Calculated properties

## FeCo₄Pt (No. 191)
PBEsol+SOC results
magnetic moment per atom: 1.63 μB per atom

## BaAl₂Zr₂O₈ (No. 147)
GGA-PBEsol results
directionally averaged hole effective mass (harmonic mean): 4.364 m₀
isotropic shear modulus μ (Hill approximation): 22.59 GPa
Young's modulus E in the Hill approximation: 61.32 GPa
elastic stiffness c11: 111.7 GPa
elastic stiffness c12: 58.78 GPa